At the PBEsol level, Ti3CrN4 in Pm-3m, #221 shows an a-axis lattice constant of 4.176 Å.